At the HISS level, N on O's site in amorphous InGaZnO4 of low density (4.75 g/cm³) (at an O site originally bonded to Ga at 1.84 Å, In at 2.04 Å, In at 2.11 Å) (remark: a learned potential made the glass; not checked against measurements, and a related check on crystals missed; a single hole may be bound too weakly; one site in one model) shows an effective correlation energy U of 1.14 eV.